| formula | symmetry | system | theory | remark | result |
|---|---|---|---|---|---|
| L12 NiPt3 | Pm-3m | -3.6% biaxial strain in the (110) plane | PBE+rVV10L | - | DOS near E$_{F}$ (about ±0.4 eV) 1.402 states/eV per atom; maximum spin magnetic moment on a single atom 0.795 μ_B |
| Ge1 O5 Sb2 | Imm2, No. 44 | - | PBE+D3(BJ) | doubtful: the gap is so narrow that the bands may be inverted | average electron effective mass 0.52 m0 |
| As6 Sb1 Sn5 | Cm, No. 8 | -0.5% isotropic strain within the (100) plane | PET-OMAD-S (machine-learned potential) | - | mean atomic volume 24.5 A^3/atom |
| S1 Se5 | P1, No. 1 | -2% [001] uniaxial strain | PET-OMat-S+D3(BJ) (machine-learned potential) | - | mean atomic volume 24.8 A^3/atom |
| InGaAlSb3 | P3m1 | -3.6% biaxial strain in the (0001) plane, other dimensions held | PET-OMat-S+D3(BJ) (machine-learned potential) | - | energy relative to the unstrained structure 30.99 meV per atom; direction-averaged in-plane stress σ$_{ip}$ (positive for tension) -4.797 GPa |
| Er2MnGe3 | Fddd | - | PBE | - | formation energy -0.51 eV/atom |
| Mo4 S5 Se3 | P3m1, No. 156 | - | LDA | - | average electron effective mass 0.66 m0 |
| Al1 B1 N2 | Amm2, No. 38 | - | rev-vdW-DF2 | - | first-shell N bond distance (max.) 1.561 angstrom |